Calculations on cubic NiFe [Pm-3m] with PBE (remark: without LO-TO splitting) yield a highest zone-center phonon of 203 cm-1.
With PW91, we obtain for tetragonal CoNi2Si6 [I4/mmm] (remark: doubtful: it includes the strain energy of another functional's geometry) a formation energy of -0.37 eV/atom.
With SevenNet-l3i5 (machine-learned potential), we obtain for Li2CdZnF6 [R3] (-0.5% biaxial strain in the (11-20) plane) a volume of 11.7 Å³/atom.
Calculations on Mg4PbSi [R3m] (on the lattice of In4PbSi) with vdW-DF-cx yield a theoretical band gap of 0.00 eV.
Calculations on hexagonal Mn6AlBSb [P-6] (no spin) with PBE yield a lattice constant a of 6.596 Å, a lattice constant c of 2.833 Å, a density of 7.611 g/cm³ and a mean distance to the nearest neighbour of 2.274 Å.
Calculations on hexagonal Hf4ZnPbC2 [P-6m2] with MACE-MPA-0 (machine-learned potential) yield a bulk modulus of 129 GPa.
With PBEsol, we obtain for tetragonal W2ZrSi2 [I4/mmm] (on the lattice of Co2ZrSi2) a mean distance to the nearest neighbour of 2.292 Å and a mean distance from the W site to its 4 nearest neighbours of 2.316 Å.
Calculations on HfGeSi [F222] with PBEsol yield a volume of 16.5 Å³/atom.
With PBE0@PBE, we obtain for monoclinic Pb2TeSeO6 [Pm] a theoretical smallest direct gap of 4.311 eV.
Calculations on monoclinic InAl2GaPAs3 [Pm] (+1% biaxial strain in the (001) plane) with PBEsol yield a lattice constant a of 5.753 Å, a lattice constant b of 4.079 Å, a lattice constant c of 8.065 Å, a density of 4.337 g/cm³, a mean distance to the nearest neighbour of 2.442 Å and a shortest distance from P to its first shell of neighbours of 2.369 Å.
Calculations on tetragonal tungstia [P-42_1m] with revTPSS (remark: doubtful: it includes the strain energy of another functional's geometry) yield a formation energy of -1.97 eV/atom. Experiment gives WO3 (P21/c) a formation enthalpy of -2.1839 eV/atom (298 K, yellow form).
With LDA, we obtain for monoclinic Zn4Se3Te [Cm] a volume of 23.0 Å³/atom.
With HSE06@PBE, we obtain for rhombohedral MgZnGe2O6 [R3] (-0.8% uniaxial strain along [0001]) a theoretical band gap of 4.83 eV.
Calculations on Ti2AlN3 [P63mc] with HSE06 yield a theoretical band gap of 0.00 eV.
With r2SCAN, we obtain for orthorhombic HfZr2TiO8 [Pmm2] (remark: doubtful: it includes the strain energy of another functional's geometry) a formation energy of -3.62 eV/atom.
With LDA, we obtain for Ge5Si [Imm2] (-1% uniaxial strain along [100]) an energy relative to the unstrained cell of 0.991 meV/atom and a uniaxial stress, positive in tension of -1.493 GPa.
Calculations on alpha-quartz-type gallium(III) arsenate (+2% biaxial strain in the (0001) plane, other dimensions held) with PBE yield an energy relative to the unstrained cell of 1.853 meV/atom and a mean in-plane stress, positive in tension of 1.329 GPa.
With PBEsol, we obtain for orthorhombic ScTaB2 [Pmn2_1] (+0.75% uniaxial strain along [010]) a lattice constant a of 3.132 Å, a lattice constant b of 6.479 Å, a lattice constant c of 4.695 Å, a density of 8.629 g/cm³, a mean distance to the nearest neighbour of 2.142 Å and a shortest distance from Ta to its first shell of neighbours of 2.386 Å.
Calculations on orthorhombic ZrNiSi2 [Pmn2_1] (-1.5% biaxial strain in the (010) plane, other dimensions held) with PBE yield a theoretical band gap of 0.00 eV.
With PBEsol, we obtain for tetragonal PbLaAlO4 [I4mm] an elastic constant C13 of 120.0 GPa, an elastic constant C33 of 222.8 GPa, an elastic constant C44 of 46.76 GPa, a Poisson's ratio (Hill average) of 0.325, a longitudinal speed of sound in a polycrystal of 5.434 km/s and a transverse speed of sound in a polycrystal of 2.765 km/s.
Calculations on bcc zirconium with PBEsol yield a Young's modulus (Hill average) of 30.06 GPa and a Poisson's ratio (Hill average) of 0.448. In the lab, Zr (P63/mmc) shows a Poisson's ratio of 0.34 (298 K). In the lab, Zr (hcp, P63/mmc) shows a Young's modulus of 98 GPa.
With SevenNet-0 (machine-learned potential), we obtain for tetragonal Pb2HfNbO6 [P4/mmm] a lowest optical phonon at the zone centre (negative if imaginary) of -81.14 cm⁻¹.
With PBE+U, we obtain for tetragonal CuCrTaO4 [P4_122] a largest spin moment on one atom of 3.750 μB.
Calculations on hexagonal InAlSn4N2 [P-6m2] with PBEsol yield a volume of 19.3 Å³/atom.
With PBE, we obtain for tetragonal BaSrTiRuO6 [P4mm] (-2.25% biaxial strain in the (110) plane) (remark: doubtful) a magnetic moment of 0.04 μB/atom.
Calculations on ST12 germanium with Tersoff (force field) yield a shear modulus (Hill average) of 22.03 GPa, a Young's modulus (Hill average) of 54.13 GPa, an elastic constant C11 of 87.90 GPa, an elastic constant C12 of 36.91 GPa, an elastic constant C13 of 16.67 GPa and an elastic constant C33 of 31.51 GPa. Experimentally, Ge (Fd-3m) has a shear modulus of 52 GPa (300 K) and a Young's modulus of 130 GPa.
With PBE, we obtain for rock-salt caesium bromide a volume of 50.6 Å³/atom.
Calculations on tetragonal Ca2LaCP [P4mm] with PBEsol yield a volume of 24.6 Å³/atom.
Calculations on monoclinic CsK4 [C2/m] (on the lattice of CsRb4) with r2SCAN (remark: doubtful) yield a density of states at the Fermi level of 0.754 states/eV per atom.
With LDA, we obtain for FeRuNi2 [Fm-3m] (remark: not the ground state; doubtful) a volume of 11.1 Å³/atom.
Calculations on rhombohedral HgZnSTe [R3m] (at 4 GPa) with PBE yield a theoretical band gap of 0.00 eV.
With optB88-vdW, we obtain for LiSr4Mg [I422] a density of states within about 0.2 eV of the Fermi level of 1.022 states/eV per atom.